Simulation summary

YSc2Au3 in P4/mmm; PET-OMAD-S (machine-learned potential); G_Hill 36.97 GPa; VRH Young's modulus 98.87 GPa; C11 134.0 GPa; C12 84.69 GPa; C13 81.90 GPa; C33 146.2 GPa
BaNi4InO7 in F-43m, spins parallel; WC; theoretical band gap 0.00 eV
Ge4SiC in P3m1, at 10 GPa; WC; density of electronic states g(E) within roughly 0.2 eV on either side of the Fermi level 0.172 states/eV per atom
YHI₂ in P6₃/mmc, #194; rev-vdW-DF2 (remark: doubtful); CBM effective mass 0.71 m_e